Simulation summary

r2SCAN+U gives orthorhombic CoLa2O4 a G of 62 GPa and an elastic modulus of 162 GPa.
AFQMC on cohesion (with the RPA's size correction) predicts that chalcopyrite BeSiAs2 has an E_coh (AFQMC) of 3.86 eV/atom and a relative correlation contribution to the cohesive energy of 43 %.